At the PET-OMat-S (machine-learned potential) level, a neutral Sb-on-Al antisite in InAlAsSb [P-4m2] (32-atom cell, from the pure elements) shows a formation enthalpy of 1.45 eV.
At the HISS level, the (110) Sc4NiCu3 surface [P4/mmm, #123] (9.0 Å thick film) shows a computed energy band gap of 0.00 eV.
At the HSE level, a neutral missing Cl atom (V_Cl) (4-fold site) in Cs2AgCl7 [C2/m, #12] (30-atom simulation cell, with respect to the elemental phases) (remark: doubtful: it includes the strain energy of another functional's geometry) shows a formation enthalpy of 0.70 eV.
According to DFT-LDA, neutral Ti on the Sn site (Ti_Sn) in MgTi2Sn [P4/mmm, #123] (32 atoms per supercell) has a N(E) within ~0.4 eV of EF of 1.084 states/eV per atom.
At the PET-OMat-S (machine-learned potential) level, P on the As site (P_As) in Cu9SbAs2S12 [I-42m, #121] (1-in-4 replacement) shows a substitution energy E_sub of -0.41 eV.
At the HSE level, Mg2RhSi [P63/mmc, #194] (remark: doubtful: it includes the strain energy of another functional's geometry) shows an enthalpy of formation of -0.66 eV atom⁻¹.
According to MGGAC, Au on the Pd site (Au_Pd) in MgAgAs-type ErPdSb (1-in-8 replacement) has a N(E) within ~0.4 eV of EF of 1.352 states/eV per atom, a spin polarization ratio near the Fermi energy of -89.54 %, a net spin magnetic moment per cell of 23.53 Bohr magnetons and a largest local magnetic moment (spin contribution) of 2.918 Bohr magnetons.
At the GGA-PBEsol level, Cs2LuAgF6 [Fm-3m, #225] shows an enthalpy of formation of -2.91 eV atom⁻¹.
At the r²SCAN level, Sn on the Ga site (Sn_Ga) in Ti3GaCN [P-3m1, #164] (1-in-8 replacement) shows an a-axis length of 3.053 Å, a cell length c of 18.18 Å, an average bond length at the dopant site (12 nearest neighbors) of 2.955 Å and a volume change per atom of 0.806 %.
At the optB88-vdW level, NiHfAs2 [Pnma, #62] shows a N(E) within ~0.4 eV of EF of 0.489 states/eV per atom.
According to r²SCAN, the (11-20) surface of ZrCuSn [P-6m2] (8.8 Å film) has a computed energy band gap of 0.00 eV.
According to GGA-PBEsol, a neutral missing Hg atom (V_Hg) (site 3 of 3) in CdHg6ZnSe8 [P-42m, #111] (32-atom simulation cell, with respect to the elemental phases) has a formation enthalpy of 2.03 eV.
At the r²SCAN level, Mg substituting for W in delta-WN [P-6m2] (1 in 18) shows a N(E) within ~0.4 eV of EF of 0.451 states/eV per atom.
According to r²SCAN, Pd4Ni2Pt3 [Fmm2] has a N(E) within ~0.4 eV of EF of 1.124 states/eV per atom, a spin polarization ratio near the Fermi energy of -46.63 % and a largest local magnetic moment (spin contribution) of 1.117 Bohr magnetons.
At the rev-vdW-DF2 level, NiC2N2S2 [C2/m, #12] shows a net magnetization of 0.29 μ_B/atom.
At the HSE level, Mg on the Y site (Mg_Y) in perovskite YTiO3 (1-in-8 replacement) (remark: doubtful: it includes the strain energy of another functional's geometry) shows a substitution energy E_sub of 2.75 eV.
According to TASK, the (100) surface of NaO2Cl [C2/c] (14.5 Å film) has an electron affinity (EA) of 1.37 eV.
At the EAM (force field) level, Zr5Pt [Cmmm] (remark: doubtful: it relaxed to a cell whose proportions differ from the given one's by over 8%) shows a Debye temperature from elastic constants of 203.1 K.
According to DFT-LDA, a 2D sheet of Zr3Ti2S10 [C2/m, #12] (1L) (remark: doubtful: it includes the strain energy of another functional's geometry) has an enthalpy of formation of -1.58 eV atom⁻¹.
At the HISS level, the (001) Au6In3Sb2 surface [P21/c, #14] (9.8 Å thick film) (remark: doubtful: the cells may differ in a second way, such as a distortion that only some of them made, so their differences needn't come from the stated change) shows a work function of 4.61 eV.
At the HSE level, Sc on the Y site (Sc_Y) in CrB-type yttrium monosilicide [Cmcm, #63] (1-in-16 replacement) shows a N(E) within ~0.4 eV of EF of 0.406 states/eV per atom.
Experimentally, undoped ZnTe (zincblende, F-43m) has a band gap of 2.3 eV. At the GLLB-SC level, Hg on the Zn site (Hg_Zn) in zinc telluride [P6422, #181] (16.7% Hg-doped) shows a computed largest energy gap near the Fermi level of 0.895 eV and a computed energy of the lowest unoccupied state relative to the highest occupied state of 0.895 eV.
According to PBEsol+DMFT, O substituting for C in V4In2CN [P-3m1] (1 in 4) has a maximum dynamically screened moment of a d shell in the paramagnetic state of 0.318 Bohr magnetons and a largest instantaneous d-shell moment m_inst of 1.872 Bohr magnetons.
According to HSE, Ge on the As site (Ge_As) in Sr2As [I4/mmm, #139] (1-in-10 replacement) (remark: doubtful: it includes the strain energy of another functional's geometry) has a substitution energy E_sub of 1.42 eV.
At the optPBE-vdW level, Ga substituting for Sn (site 3 of 3) in AuCuSn2 [P-1] (1 in 12) (remark: doubtful: it includes the strain energy of another functional's geometry) shows a substitution energy E_sub of 0.05 eV.
At the r²SCAN level, the (010) Hg2Zn3S4Se surface [Cm, #8] (3.9 Å thick film) shows a valence band maximum below the vacuum level of 6.06 eV.
At the PBEsol+D3 level, BaCa4Te5 [C2/m] (remark: doubtful) shows a me* of 0.32 m₀.
At the SevenNet-l3i5 (machine-learned potential) level, Mg3Rh2Zn4 [C2/m, #12] shows an average volume per atom of 15.4 Å³/atom.
At the GGA-PBEsol level, SrCaSe2S2 [Pnc2, #30] shows an enthalpy of formation of -1.38 eV atom⁻¹.
At the HSE level, a (001)-cut slab of RuInO4 (ca. 8 Å thick, in the ordered crystal's own setting) (remark: not the ground state) shows a net magnetization of 0.28 μ_B/atom.
At the GGA-PBEsol level, MgZnVO4 [Imma, #74] shows an enthalpy of formation of -2.23 eV atom⁻¹.
At the PBEsol+D3(BJ) level, the (10-10) surface of Cs3Cl2Br [P-3m1] (12.8 Å film) shows a surface energy per unit area of 0.47 J/m2.